Task: estimate the HSE06 result for the (11-20) facet of layered LiRhO2 (7.6 Å film).
Answer: calculated minimum direct energy gap 0.789 eV

Task: estimate the PBEsol result for the (11-20) facet of BaAlSnH (P3m1) (9.1 Å film).
Answer: calculated minimum direct energy gap 0.539 eV